DFT results

| Formula | Space group | System | Functional | Remark | Result |
|---|---|---|---|---|---|
| MFM capacitor at V = 0 (film: Pca21 Hf0.5Zr0.5O2 (001), both electrodes: W (110)) | - | bcc W strained to fit an ordered-alloy film of 8 cation layers, sharp interfaces, single domain, P defined relative to cubic fluorite, top-electrode interface with 100% Al substitution in the outermost cation layer and 1/2 O removed per substituent, poled away from the top electrode | r2SCAN+rVV10 | not checked against measurements | ΔΦ_Bn (top interface, vs. stoichiometric interface) 0.78 eV |
| Cl at the Σ11 (113)[1-10] symmetric tilt grain boundary in bcc Mo | - | energetically preferred interstitial position, 0.99 nm² of boundary area per solute atom | r²SCAN | this method missed its lab check | impurity segregation energy with respect to the substitutional position in bulk Mo (negative = attractive) -2.59 eV |
| polar Pca2₁ phase of HfO2 with 3.12 cat.% Sr and compensating vacancies on 1.56% of O sites | - | (111) film, 0% biaxial strain, Hf31SrO63 SQS cell, homogeneous polarization switching with polar and spacer layers interchanged | r2SCAN+rVV10 | not checked against measurements | ΔE(reversed − initial), same dopant site occupancy 22.4 meV per formula unit; half of the polarisation reversal 2P_s along the c-axis 50.0 μC/cm²; spontaneous polarization P_s perpendicular to the film plane 29.1 μC/cm² |
| hydroxylated rutile SnO2(110), with 4.7 terminal OH and 4.7 bridging OH per nm², after replacing 4.7 OH per nm² by Cl | - | reaction OH(surface) + HCl(g) → Cl(surface) + H2O(g), 1.29 nm² slab cell | r2SCAN+rVV10 | not checked against measurements; sensitive to the slab's thickness | ΔE_r averaged over coverage from 0 to this value -0.28 eV; incremental reaction energy, averaged from 2.3 per nm² up to this coverage -0.22 eV |
| (0001)-oriented α-Al2O3 with a hydroxylated surface (15.3 bridging OH sites/nm²) | - | ordered monolayer of the silanetriol C11H26O3Si (O-H* + R-Si(OH)3 → O-Si(OH)2R* + H2O, R = undecyl), 5.11 molecules/nm², 1 per cell | BEEF-vdW on rev-vdW-DF2 geometries | not checked against measurements; the silanes aren't cross-linked | monolayer formation energy per molecule from the uncoated substrate and the vapor (negative values favorable) -0.19 eV |
| 3C-SiC | - | C-on-Si antisite, 3C polytype, charge 0, Td symmetry, local vibrational mode: the 2nd highest of 2, 3-fold degenerate, in a phonon gap | r²SCAN | - | fraction of the mode's kinetic energy on one C atom 1.68 Å from the defect C (largest among 4 such atoms) 0.17; mode kinetic energy fraction on the 2nd largest contributor of the 4 C neighbors 1.68 Å from the defect's C 0.17; fraction of the mode's kinetic energy on one C atom 1.68 Å from the defect C (3rd largest among 4 such atoms) 0.16; proportion of the mode's vibrational kinetic energy carried by one C neighbour 1.68 Å from the C of the defect (4th highest of 4 such neighbours) 0.14; fraction of the mode's kinetic energy localized on the defect's C atom 0.14 |
| gaseous Ge(NEtMe)4 | - | - | PBE0-D3(BJ) | - | coordination bond length Ge-N, central atom to ligand 1.824 angstrom; q_IAO of the central Ge 1.29 e; atoms-in-molecules (AIM) charge of the central Ge atom 2.22 e |
| RhF adsorbed on the Rh(111) surface precovered with 23.8 × 10^14 B atoms/cm² | - | slab cell with a surface area of 1.01 nm² | optB88-vdW//rev-vdW-DF2 | the same calculation in rev-vdW-DF2 missed its lab check on clean surfaces; the surface itself rearranges; a bond is so stretched that an adsorbate may be little more than its pieces; the layer rearranges into a lower form than its reference; the layer has a lower arrangement that the search missed | formation energy with Rh(s), HF(g) and H2(g) as reference states -1.00 eV; adsorption energy difference from the bare surface (positive if weaker) -1.92 eV |
| NO⁻ + O dissociation channel of electron attachment to an isolated NO2 molecule | - | - | CCSD(T)//ωB97X-D3(BJ) | not checked against measurements | thermochemical threshold at 0 K 3.01 eV |
| the gas-phase reaction V(OEt)4 → VH(OEt)3 + MeCHO | - | - | PBE0-D3(BJ) | not checked against measurements | heat of reaction at 298 K (ΔH, negative if exothermic) 201.9 kJ/mol; reaction entropy at 298 K and 1 bar 185 J/(mol K) |
| methylated amorphous SiO2 (a model of SiOCH), with 2.8 Si-CH3 and 1.4 OH per nm², carrying the product of O-H* + Ru(dmbd)(CO)3 → O-Ru(CO)3(dmbd·H)* | - | reaction Ru(CO)3(dmbd·H)* + H2 → RuH(CO)3* + dmbd·H2, in-plane cell area 1.45 nm² | optB88-vdW//r2SCAN+rVV10 | not checked against measurements; a higher saddle may lie on the way; one patch of a glass that a learned potential made; the slab may have a lower form | E_a from the adsorbed state 1.09 eV; E_TS relative to the separated reactants 0.98 eV |
| non-crystalline In-Zn oxide of metal composition In:Zn = 1:2 | - | O atom (bonded to 1 In and 3 Zn; 2.97 Å from the defect) at an O vacancy (charge +2; the missing O was bonded to 1 In and 3 Zn; nearest metals In at 2.3 Å, Zn at 2.4 Å, Zn at 2.5 Å, Zn at 2.7 Å and Zn at 3.3 Å) | HSE06 on r2SCAN geometries | such values missed their lab check; a learned potential made the glass; the sign means little, as η is near 1 | ¹⁷O C_Q -1.42 MHz |
| wurtzite Al0.75Sc0.25N with Si on 8.33% of the cation sites and C on 8.33% of the anion sites | - | stress-free, one quasi-random Al32Sc12Si4C4N44 cell | r2SCAN+rVV10 | - | effective coordination number of N 3.8; mean interatomic distance from N to its bonded neighbors 1.924 angstrom; effective coordination number of C 3.9; mean interatomic distance from C to its bonded neighbors 1.926 angstrom |
| LuCd2 | P6/mmm | r2SCAN-optimized geometry | r2SCAN + Boltzmann transport with a constant mean free path | not checked against measurements; the lattice has imaginary phonons at 295 K in one or more functionals | orbital contribution to the transverse MR ratio (3-axis avg., B·λ = 100 T·nm) 0.80 %; orbital contribution to the transverse MR ratio (3-axis avg., B·λ = 1000 T·nm) 22 %; longitudinal orbital MR ratio [ρ(B) − ρ(0)]/ρ(0) at Bℓ = 100 T nm, three-axis mean 0.31 %; longitudinal orbital MR ratio [ρ(B) − ρ(0)]/ρ(0) at Bℓ = 1000 T nm, three-axis mean 8.8 % |
| hydrogen interstitial defect in a-In-Zn-O, In/Zn = 5/1 | - | 174-atom supercell, sample 6 | HSE06 (relaxed in HSE06) + transition-state theory with r2SCAN prefactors | a learned potential made the glass; the activation energy is too high, to judge by measurements | defect diffusivity at 100 °C in charge state +1, as log10(D in cm²/s) -18.6; defect diffusivity at 200 °C in charge state +1, as log10(D in cm²/s) -14.9; defect diffusivity at 300 °C in charge state +1, as log10(D in cm²/s) -12.4; defect diffusivity at 400 °C in charge state +1, as log10(D in cm²/s) -10.7 |
| F on O's site in amorphous InGaZnO4 of low density (5.24 g/cm³) | - | at an O site originally bonded to Ga at 1.86 Å, Ga at 1.90 Å, Zn at 2.03 Å, Zn at 2.27 Å, Fermi level at the conduction band minimum, against ½F2 and ½O2 | DD-PBE0 | a learned potential made the glass; not checked against measurements; one site in one model; the ion has left its site, so it's more like an interstitial near a neutral vacancy | energy required to form the defect in charge state -1 0.14 eV |
| Si2N2O with an amorphous structure | - | reaction Si-N + H2O → Si-OH + H-N of one molecule with one Si-N bond, one bond selected for low E_TS, r = 1.79 Å, CN(attacked Si) = 4 N, CN(leaving N) = 3 Si, θ(Si–N–Si) = 93° and 156° relative to the bond | r2SCAN+rVV10 | barely checked against measurements; a learned potential made the glass; probably about 0.2 eV too low, to judge by coupled cluster on molecules | E_TS (vs. free gas + empty glass) -0.06 eV; activation energy relative to the molecule's lowest-energy state next to the bond 0.41 eV |
| unimolecular decomposition of GeFI2(g) to GeI2(g) and F(g) | - | - | r2SCAN-D4//ωB97X-D3(BJ) | not checked against measurements | bond dissociation energy (BDE) at 0 K 3.60 eV |
| aqueous-phase HCl attack cleaving the Ti–N linkage of the Ti(OH)3-NHTi(OH)3 cluster representing an oxidized titanium nitride surface | - | with 3 extra waters treated explicitly, 1 mol L⁻¹ preassembled etchant, metal first coordinates the incoming group | ωB97M-V/C-PCM//B3LYP-D4 | this method missed its lab check; the change with temperature is unreliable; the metal has fewer neighbors than in many solids, so may react far more easily than its film; the metal may hold too few waters; ωB97M-V's barriers on metals are below measured ones; forms with a further bridge, which can be much lower, were left out | log10 of the per-bond transition state theory rate in s⁻¹ at 80 °C with 1 M preformed etchant complex 12.9 |
| the aqueous cleavage of the Si-O bond of Si(OH)2F-OSi(OH)3 (a cluster model of SiO2) by HF with H3O⁺ | - | 3 further explicit waters, etchant at 1 mol/L, its parts already together, associative path | PBE0-D3(BJ)/SMD//B3LYP-D4 | this method missed its lab check; the change with temperature is unreliable | log10 of the per-bond transition state theory rate in s⁻¹ at 80 °C with 1 M preformed etchant complex 5.3 |
| bixbyite In2O3 | Ia-3 | N atom occupying an O lattice site next to a N atom occupying an O lattice site, charge +3, spin 1/2, about C1 symmetry, nucleus: In with 5 O at 2.09 to 2.18 Å, 3.58 Å from the atom with the most spin | HSE06 | the isotropic part lacks core polarization | ¹¹⁵In isotropic hyperfine constant 9.70 MHz; ¹¹⁵In anisotropic HF coupling A_aniso (A∥ = A_iso + 2A_aniso) 1.74 MHz |
| rock salt AlN with Sc on 4.17% of the cation sites | - | stress-free, one quasi-random Al46Sc2N48 cell | r2SCAN+rVV10 | - | effective coordination number of Al 6.0; mean interatomic distance from Al to its bonded neighbors 2.024 angstrom; effective coordination number of Sc 6.0; mean interatomic distance from Sc to its bonded neighbors 2.117 angstrom; effective coordination number of N 6.0; mean interatomic distance from N to its bonded neighbors 2.027 angstrom |
| the gas-phase dissociation MoCpMe(CO)3⁺ → MoCpMe(CO)2 + CO⁺ | - | - | ωB97M-V//ωB97X-D3(BJ) | not checked against measurements | energy of dissociation at 0 K 8.47 eV |
| nitrogen-on-oxygen substitutional defect in amorphous indium-gallium-zinc oxide (In:Ga:Zn molar ratio of 1:4:1) | - | per-site values, averaged | DD-PBE0 | a learned potential made the glass; not checked against measurements, and a related check on crystals missed | charge-state transition level (−/+) under the CBM 1.55 eV; charge-state transition level (−/+) referenced to the VBM 2.56 eV |